{"formula": "TiHfCN", "sg": "R3m", "xc": "revTPSS", "density of states within about 0.4 eV of the Fermi energy [states/eV per atom]": 0.295}
{"formula": "WHfCN", "sg": "P3m1, trigonal", "case": "F replacing C (FC), 1 in 9", "xc": "r2SCAN", "unit-cell parameter a [Å]": 2.980, "c-axis length [Å]": 5.858, "avg. dopant–NN distance (6 neighbors) [Å]": 2.343, "relative change in volume per atom [%]": 0.766}
{"formula": "ordered Hf0.5Zr0.5O2", "sg": "P21/m, monoclinic", "case": "(0 1 0) slab, 7.2 Å film", "xc": "HSE06@PBE", "theoretical band-gap energy [eV]": 5.52}
{"formula": "ordered Hf0.75Zr0.25N", "sg": "P4/mmm, tetragonal", "case": "neutral vacancy on the N sublattice (VN) (next to 5 Hf and 1 Zr), 32-atom cell, from the pure elements", "xc": "PET-MAD-S 1.6 (machine-learned potential)", "formation energy E_f [eV]": 3.25}